Simulation summary

Crystal, System, Method, Remark, "Core-level C 1s binding energy (from the vacuum level of the adsorbate-free surface, calibrated to one measured line) [eV]"
amorphous SiO2 surface at a coverage of 4.1 OH per nm², "C atom (in C6H15O3Si; bonded to 3 H and C; one of 3 alike) of the adsorbed product of the step O-H* + Si(OEt)4 → O-Si(OEt)3* + EtOH, coverage 0.69 per nm²", PBEsol ΔSCF on r2SCAN+rVV10 geometries, "its lab check passed, but had no case like this; one small patch, and a learned potential made the glass; the surface is metastable, as it has a lower form; the product may have lower forms", 290.27